First-principles data

Compound  Space group  Theory  R(450 nm) [%]  R(550 nm) [%]  R(633 nm) [%]  R(650 nm) [%]
GaHfPt2  P63/mmc, No. 194  r²SCAN  39  35  41  43
CaNiSb  I41md  r²SCAN  35  46  54  56